DFT-PBE run on Li₂BiNbO₆ (Amm2, orthorhombic) (remark: doubtful) finished: m_h* (harmonic average over directions) = 3.237 mₑ
PET-OMAD-S (machine-learned potential) run on α-caesium tin bromide, (110) biaxial strain, ε = -0.5% finished: ΔE vs. the undeformed cell = 0.214 meV per atom, average of the two in-plane principal stresses (tension taken as positive) = -0.178 GPa
HSE06@PBE run on InGaAl2O6 (R3), at 5 GPa finished: calculated direct gap E_g,dir = 5.293 eV
RPBE run on LaScTiBiO₆ (Pm, monoclinic), pressure: 6 GPa finished: calculated E_gap = 0.00 eV